Computed values

Task: estimate the hybrid DFT (HSE06) result for BaNa4As2 [R-3m].
Answer: electron effective mass m* 0.12 mₑ

Task: estimate the hybrid DFT (HSE06) result for In2NiIr2Hf3Mg [Amm2].
Answer: N(E) within ~0.2 eV of EF 0.391 states/eV per atom

Q: What does DFT (PBEsol) give for Sn2Fe5Si [Cmmm] (uniaxial [010] strain of -1.5%) (remark: not the ground state)?
A: The unit cell dimension a is 5.804 angstrom, the unit-cell edge length b is 11.86 angstrom, the unit-cell parameter c is 5.806 angstrom, the crystal density is 9.050 g cm⁻³, the mean nearest-neighbor separation is 2.472 angstrom and the shortest center-to-vertex distance in the Sn coordination polyhedron is 2.621 angstrom.

Task: estimate the DFT (LDA) result for CsGeO6I [P312].
Answer: atomic volume 16.4 Å³/atom

Task: estimate the HISS result for CoNiCaC2 [I-4m2].
Answer: atomic volume 11.2 Å³/atom

Q: What does DFT (PBEsol) give for Rh2CoAs [I4/mmm]?
A: The crystal density is 10.91 g cm⁻³, the mean nearest-neighbor separation is 2.598 angstrom, the unit cell dimension a is 3.850 angstrom, the unit-cell parameter c is 6.976 angstrom and the mean As-site bond distance (CN = 12) is 2.639 angstrom.

Task: estimate the DFT (PBEsol) result for Cu8V [I4/mmm] (remark: not the ground state).
Answer: unit cell dimension a 7.613 angstrom, unit-cell parameter c 3.626 angstrom, crystal density 8.839 g cm⁻³, mean nearest-neighbor separation 2.523 angstrom, shortest center-to-vertex distance in the Cu coordination polyhedron 2.514 angstrom and distance from copper to the furthest atom in its first coordination sphere 2.563 angstrom

Task: estimate the DFT (r2SCAN) result for a 2D sheet of C3NH5Cl.
Answer: computed Eg (direct) 4.605 eV

Q: What does DFT (LDA) give for a 2D sheet of MgCl2 (biaxial strain ε∥ = +0.5%)?
A: The electron affinity (EA) is 2.34 eV.

Q: What does BLYP give for YLaO2Te [I4mm] (ε_biax = -2.4% in the (001) plane)?
A: The electron effective mass m* is 5.11 mₑ.

Q: What does GFN1-xTB (tight binding) give for ordered In0.5Al0.5As [P3m1]?
A: The atomic volume is 24.2 Å³/atom.

Q: What does DFT (LDA) give for ZrWS4 [Cmm2]?
A: The N(E) within ~0.2 eV of EF is 0.587 states/eV per atom.